DFT results

A neutral S antisite on the Hf site in YAgHfS4 in Imma, no. 74 (pure-element reservoirs, 28-atom supercell) was studied in TPSS (remark: doubtful: it includes the strain energy of another functional's geometry), where its E_f equals 7.30 eV.
A neutral Al antisite on the Ni site (next to 3 Al, 4 Hf and 4 Ni) in Hf2Ni3CuAl2 in P3m1, no. 156 (pure-element reservoirs, 32-atom supercell) was studied in r2SCAN meta-GGA, where its E_f equals 0.60 eV.
Within HSE06 hybrid DFT, a neutral missing S atom (2-fold site) in AuSbS2 in P-1, no. 2 (pure-element reservoirs, 32-atom supercell) (remark: doubtful: it includes the strain energy of another functional's geometry) is found to have an E_f of 0.99 eV.
A neutral missing Ti atom (site 2 of 2) in Ti4SnTe8 in R-3m, no. 166 (pure-element reservoirs, 26-atom supercell) was studied in vdW-DF2 (remark: doubtful: it includes the strain energy of another functional's geometry), where its E_f equals 2.08 eV.
Within DFT-LDA, a neutral Te vacancy in RhTe6Cl3 in R-3c (40-atom cell, from the pure elements) (remark: doubtful: it includes the strain energy of another functional's geometry) is found to have an E_f of 1.56 eV.
Within r2SCAN+D3(BJ), a neutral Ti antisite on the Pd site (site 3 of 3) in Ti2Pd3Te8Se2 in P3m1, no. 156 (pure-element reservoirs, 45-atom supercell) is found to have an E_f of -1.21 eV.
Within DFT-LDA, a neutral missing Se atom (site 2 of 3) in Al2Se3 in P3m1, no. 156 (45-atom simulation cell, Se-rich chemical potentials) (remark: doubtful: it includes the strain energy of another functional's geometry) is found to have an E_f of 3.42 eV.
A neutral missing Sc atom (next to 3 As and 3 S) in Sc6As3SeS2 in C2/m, no. 12 (pure-element reservoirs, 36-atom supercell) was studied in r2SCAN+SOC (remark: doubtful: it includes the strain energy of another functional's geometry), where its E_f equals 2.33 eV.